| compound | method | length of the newly formed Nb–S bond in the first product [angstrom] | Mayer's bond order for the new niobium-sulfur bond in the first-listed product | partial atomic charge (Hirshfeld) on Nb in product 1 [e] | length of the new hydrogen–chlorine bond in the second reaction product [angstrom] | Mayer bond order of the new H-Cl bond in the second product |
|---|---|---|---|---|---|---|
| protonolysis reaction NbCl5(g) + CH3SH(g) → Nb(CH3S)Cl4(g) + HCl(g) | ωB97X-D3(BJ) | 2.33 | 1.29 | 0.69 | 1.28 | 0.99 |